LAK on r²SCAN geometries run on a-InGaZnO4 (cooling rate 270 K/ps), O atom (of a hydroxyl; neighbours Ga at 1.87 Å (which has 4 O), In at 2.14 Å (6 O); H at 1.022 Å; 1.02 Å from the defect) at interstitial H (charge +1; as a hydroxyl; nearest metals Ga at 2.3 Å, Zn at 2.5 Å, Zn at 2.7 Å, In at 2.8 Å and In at 3.5 Å) (remark: such values missed their lab check; a learned potential made the glass; includes a lasting rearrangement of the glass) finished: quadrupole coupling C_Q of ¹⁷O = 6.24 MHz, field-gradient asymmetry η = 0.32